GeSi2 (Imma, #74) (at 2 GPa) was studied in TASK, where its calculated band-gap energy equals 0.9 eV. VRu5 (Cmmm) was studied in r²SCAN, where its lowest q = 0 optical phonon frequency ν_opt (minus sign if imaginary) equals 128.5 cm^-1. When unstrained TiN (Fm-3m) is measured, the plasma energy is 7 eV. Within r²SCAN+D3(BJ), rock-salt TiN (+0.5% biaxial strain in the (001) plane) is found to have a DOS within ~0.2 eV of EF of 0.402 states/eV per atom, a mean Fermi speed of 7.342 10⁵ m/s, a Drude ħω_p (rms average over x, y and z) of 7.883 eV, an unscreened plasma energy in the basal plane of 7.855 eV, a Drude ħω_p (c-axis component) of 7.937 eV and an orientationally averaged ρλ figure of merit of 6.024 10⁻¹⁶ Ω m². Within HSE06, AuIr5 (P4/mmm, #123) is found to have a calculated band-gap energy of 0.0 eV. La6N2O2Se3S (Cm) was studied in PBEsol, where its Γ-point frequency of the computational cell's topmost phonon branch equals 527.2 cm^-1 and its La3NOS2–La3NOSe2 mixing energy (C2/m endmembers as reference) equals 9.310 meV per atom. Pb2Mg4BaSi (P4/mmm, #123) was studied in SCAN+rVV10, where its formation energy per atom equals -0.4 eV atom⁻¹. CsHO (Cmc21, #36) (+3% biaxial strain in the (001) plane, other dimensions held) was studied in LDA, where its lowest q = 0 optical phonon frequency ν_opt (minus sign if imaginary) equals 65.28 cm^-1. Within MACE-MPA-0 (machine-learned potential), AgMg4Zn (Cmmm) is found to have a modulus of rigidity (Hill average) of 16.39 GPa, a polycrystalline Young's modulus (Hill) of 43.67 GPa, a Γ-point frequency of the computational cell's topmost phonon branch of 220.0 cm^-1, a Poisson's ratio (Hill) of 0.332, a longitudinal sound velocity vl (polycrystalline) of 4.152 km/s and a polycrystalline shear wave velocity of 2.082 km/s. Within PBEsol, Ag2MgGeSe4 (I-4, #82) (-0.8% uniaxial strain along [100]) is found to have a calculated band-gap energy of 0.4 eV. B19 TiAu (Pmma) (-3% biaxial strain in the (100) plane, other dimensions held) was studied in PET-OMat-S (machine-learned potential), where its energy relative to the unstrained structure equals 31.52 meV per atom and its average in-plane normal stress (+ tensile, − compressive) equals -10.56 GPa. CoAgCuBr4 (I-4, #82) (-1.5% uniaxial strain along [110]) was studied in r²SCAN, where its mean atomic volume equals 28 Å^3/atom. AgBa4LiC2O10 (I-42m, #121) was studied in r²SCAN0, where its calculated smallest direct gap equals 4.434 eV. MgSrS4 (I222, #23) was studied in MACE-MPA-0 (machine-learned potential) (remark: without LO-TO splitting), where its highest Γ-point phonon frequency equals 440 cm^-1. AlInAsP (P2221, #17) was studied in r²SCAN+D3(BJ), where its calculated smallest direct gap equals 1.608 eV. Pt3Mo (Pmmn, #59) (-1.6% biaxial strain in the (100) plane) was studied in PBEsol, where its lowest q = 0 optical phonon frequency ν_opt (minus sign if imaginary) equals 94.51 cm^-1. Nb2Ti2CN3 (P4mm, #99) was studied in PBEsol, where its DOS within ~0.2 eV of EF equals 0.406 states/eV per atom. Within rVV10, Y3N2 (R-3m, #166) is found to have a formation energy per atom of -1.4 eV atom⁻¹. In experiments on In0.25Ga0.75As (alloy, F-43m), the band gap is 1.18 eV (film, strained on GaAs, optical measurement). Within HISS, ordered In0.25Ga0.75As (Pmm2, #25) (-1% biaxial strain in the (010) plane) is found to have a calculated smallest direct gap of 1.487 eV, an energy relative to the unstrained structure of 2.440 meV per atom and an average in-plane normal stress (+ tensile, − compressive) of -1.671 GPa. YLi2SbTe4 (P2/m, #10) was studied in r²SCAN, where its mean atomic volume equals 29 Å^3/atom. IBr (P21/c, #14) (at 2 GPa) was studied in rVV10, where its mean atomic volume equals 33 Å^3/atom. orthorhombic perovskite NbKO3 (+1.6% biaxial strain in the (010) plane, other dimensions held) was studied in HSE06, where its calculated smallest direct gap equals 4.365 eV. BaGa4 (I4/mmm) was studied in r²SCAN, where its ρλ product along [001] equals 31.47 10⁻¹⁶ Ω m². Within LDA, TaSnK2O6 (Fm-3m, #225) is found to have a DOS within ~0.2 eV of EF of 0.489 states/eV per atom. NbGaO4 (Pnc2, #30) was studied in PBEsol, where its lowest q = 0 optical phonon frequency ν_opt (minus sign if imaginary) equals 118.3 cm^-1, its ⟨ε∞⟩ equals 5.596, its directionally averaged lattice thermal conductivity κL at room temperature equals 4.977 W/(m K), its directionally averaged lattice thermal conductivity at room temperature without isotope scattering equals 4.986 W/(m K) and its mean long-wavelength refractive index equals 2.366. In experiments on BP (sphalerite, F-43m), the density is 2.97 g/cm³ (theoretical (X-ray) density). wurtzite BP was studied in r²SCAN, where its unit-cell edge length a equals 3.188 Å, its unit-cell edge length c equals 5.290 Å, its ρ_calc equals 2.981 g cm⁻³, its mean distance to the closest neighbouring atom equals 1.957 Å and its average distance between P and its 4 nearest neighbours equals 1.963 Å. GaInS3 (Cmc21, #36) was studied in rVV10 (remark: without LO-TO splitting), where its highest Γ-point phonon frequency equals 360 cm^-1. CaSnO3 (Cmcm) was studied in r²SCAN (remark: without LO-TO splitting), where its highest Γ-point phonon frequency equals 694 cm^-1. Within optPBE-vdW, BeMg3S4 (R-3m, #166) is found to have a mean atomic volume of 17 Å^3/atom. Within r²SCAN+D3(BJ), Pt4S2Se5Te (P3m1, #156) (+1% biaxial strain in the (0001) plane) is found to have a lattice strain perpendicular to the (0001) planes of -1.974 %. Within PBEsol, SnRhZrLi (F-43m, #216) is found to have a formation energy per atom of -0.8 eV atom⁻¹. Within PET-OMat-S (machine-learned potential), Pb2Fe (Fmmm, #69) is found to have a formation energy per atom of 0.3 eV atom⁻¹. Within r²SCAN, MgTiIr2 (Fm-3m) is found to have a Poisson's ratio (Hill) of 0.258, a longitudinal sound velocity vl (polycrystalline) of 5.429 km/s, a polycrystalline shear wave velocity of 3.099 km/s and a Debye temperature from elastic constants of 419.7 K.